Within LDA, neutral V_K in KNa2Ag3P2 (R-3m) (relative to the pure elements, supercell of 32 atoms) is found to have a defect formation energy of 2.21 eV.
Neutral V_N in Ba2La4As3N2 (I4/mmm) (relative to the pure elements, supercell of 33 atoms) was studied in PET-OMAD-S (machine-learned potential), where its defect formation energy equals 2.45 eV.
Neutral O_i in TiBr2I (Amm2) (relative to the pure elements, supercell of 32 atoms) was studied in r²SCAN (remark: doubtful: it includes the strain energy of another functional's geometry), where its defect formation energy equals -2.18 eV.
Neutral C_i in SrIr2GaSn (P4/nmm) (relative to the pure elements, supercell of 30 atoms) was studied in BEEF-vdW (remark: doubtful: it includes the strain energy of another functional's geometry), where its defect formation energy equals 2.31 eV.
Within LDA, neutral H_i in Ru (R-3m) (relative to the pure elements, supercell of 36 atoms) (remark: doubtful: it includes the strain energy of another functional's geometry) is found to have a defect formation energy of -0.17 eV.
Within rVV10, neutral O_i in Hf4ZrSe6Te4 (P3m1) (relative to the pure elements, supercell of 45 atoms) is found to have a defect formation energy of -2.42 eV.
Neutral Ag_Pt in Mo6PtAg (Pm-3) (relative to the pure elements, supercell of 32 atoms) was studied in HSE06 (remark: doubtful: it includes the strain energy of another functional's geometry), where its defect formation energy equals 2.35 eV.
Within SOGGA, neutral Bi_Pd (site 2 of 5) in ZrPd14Bi (P4/mmm) (relative to the pure elements, supercell of 32 atoms) (remark: doubtful: it includes the strain energy of another functional's geometry) is found to have a defect formation energy of -1.46 eV.
Within rev-vdW-DF2, neutral Os_Y in YOs3B2 (P6/mmm) (relative to the pure elements, supercell of 36 atoms) (remark: doubtful: it includes the strain energy of another functional's geometry) is found to have a defect formation energy of 3.28 eV.
Within WC, a neutral Ni vacancy (site 1 of 2) in Ni2CuAl3 (P21/m) (24-atom cell, from the pure elements) (remark: doubtful: it includes the strain energy of another functional's geometry) is found to have a defect formation energy of 1.38 eV.
Neutral V_Si in LaCo2SiP (I4mm) (relative to the pure elements, supercell of 25 atoms) was studied in r²SCAN, where its defect formation energy equals 3.03 eV.
Neutral Be_Nb in Be12Nb (I4/mmm) (52-atom cell, Nb-rich growth conditions) was studied in PET-OMAD-S (machine-learned potential), where its defect formation energy equals 3.42 eV.
Within r²SCAN, neutral Pd_i in NaLuPd6O8 (Pm-3) (relative to the pure elements, supercell of 32 atoms) is found to have a defect formation energy of 4.27 eV.
Neutral V_Se (site 2 of 2) in Y2Se3 (C2/m) (30-atom cell, Se-rich growth conditions) was studied in WC (remark: doubtful: it includes the strain energy of another functional's geometry), where its defect formation energy equals 4.46 eV.
Neutral Mg_Ga in SrMg2AuGa (I4mm) (relative to the pure elements, supercell of 25 atoms) was studied in HSE06 (remark: doubtful: it includes the strain energy of another functional's geometry), where its defect formation energy equals 0.79 eV.
Within HSE06, neutral V_Zn (site 1 of 5) in Cd3Zn5Se8 (Pmm2) (relative to the pure elements, supercell of 32 atoms) (remark: doubtful: it includes the strain energy of another functional's geometry) is found to have a defect formation energy of 4.49 eV.
Within PET-MAD-S 1.6 (machine-learned potential), a neutral Ta vacancy in TaNbW2S8 (P-6m2) (48-atom cell, from the pure elements) (remark: doubtful: it includes the strain energy of another functional's geometry) is found to have a defect formation energy of 5.61 eV.
Neutral V_Zr (next to 2 C and 4 N) in ZrNbCN (Pmm2) (relative to the pure elements, supercell of 32 atoms) was studied in optB88-vdW (remark: doubtful: it includes the strain energy of another functional's geometry), where its defect formation energy equals 4.17 eV.
Within rVV10, neutral Se_i in Sb4SSeTe4 (R3m) (relative to the pure elements, supercell of 40 atoms) is found to have a defect formation energy of 2.06 eV.
A neutral Ni vacancy in Mo7Ni (Im-3m) (32-atom cell, Mo-rich) was studied in r2SCAN+SOC, where its defect formation energy equals 3.14 eV.
A neutral O vacancy in a sheet of AlOCl (24-atom cell, from the pure elements) was studied in GGA-PBEsol, where its defect formation energy equals 6.48 eV.
Within r2SCAN+SOC, neutral V_Pt (4-fold site) in Ca2Pt3AlGe4 (P-4m2) (relative to the pure elements, supercell of 30 atoms) (remark: doubtful: it includes the strain energy of another functional's geometry) is found to have a defect formation energy of 1.88 eV.
Neutral V_Pb in antiperovskite La3PbC (relative to the pure elements, supercell of 40 atoms) was studied in optB86b-vdW (remark: doubtful: it includes the strain energy of another functional's geometry), where its defect formation energy equals 3.90 eV.
Neutral V_O (2-fold site) in La2Zr2O5Te2 (I4/mmm) (relative to the pure elements, supercell of 33 atoms) was studied in MACE-MPA-0 (machine-learned potential), where its defect formation energy equals 6.88 eV.